| compound | symmetry | functional | result |
|---|---|---|---|
| Ta2Pt2GaAl | P-4m2 | r²SCAN | ρ_calc 12.88 g cm⁻³; ΔE vs. competing phases 11 meV per atom; cohesive energy per atom 6.35 eV/atom |
| Rb2AgPdCl5 | I4mm | HSE06 | magnetic moment 0.0 μB/atom |